O in an interstitial position in Al7BN8 [Cm, monoclinic] (ordered phase of the alloy) was studied in r2SCAN (remark: the guest may have taken a host atom's site), where its shortest O–Al separation, defect charge +1 equals 1.79 Å and its shortest O–Al separation, defect charge 0 equals 1.80 Å.
Within HSE06, O in an interstitial position in alpha-AlF3 [R-3c, rhombohedral] (remark: the guest may have taken a host atom's site) is found to have a shortest O–Al separation, defect charge -2 of 1.68 Å.
O in an interstitial position in B3 AlSb was studied in HSE06, where its shortest O–Al separation, defect charge 0 equals 1.71 Å and its shortest O–Al separation, defect charge -2 equals 1.85 Å.